Simulation summary

At the DFT-r2SCAN level, an In atom (bonded to 6 O; 3.66 Å from the defect) at an O vacancy holding one H (charge +1; as H on metal; the missing O was bonded to 2 In and 1 Ga; nearest metals Ga at 1.9 Å, In at 2.1 Å, In at 2.7 Å, In at 3.3 Å and In at 3.5 Å) in amorphous In-Ga oxide (In:Ga = 2:1) (remark: not checked against measurements; a learned potential made the glass; without the cell's charged background, about 0.2 eV higher per unit of positive charge; with the core hole its sign may differ) shows an In 1s BE shift (initial state only) vs. mean In BE of the defect-free film of -0.04 eV and an initial-state In 1s core-level binding energy shift relative to the same atom in the defect-free structure of 0.06 eV.
At the DFT-r2SCAN level, an In atom (bonded to 6 O; 3.69 Å from the defect) at interstitial H (charge +1; as a hydroxyl; nearest metals Ga at 2.5 Å, In at 2.5 Å, In at 2.6 Å, In at 2.6 Å and In at 3.1 Å) in amorphous oxide of In and Ga in the atomic ratio 3:1 (remark: not checked against measurements; a learned potential made the glass; without the cell's charged background, about 0.2 eV higher per unit of positive charge; with the core hole its sign may differ) shows an In 1s BE shift (initial state only) vs. mean In BE of the defect-free film of 0.02 eV and an initial-state In 1s core-level binding energy shift relative to the same atom in the defect-free structure of -0.03 eV.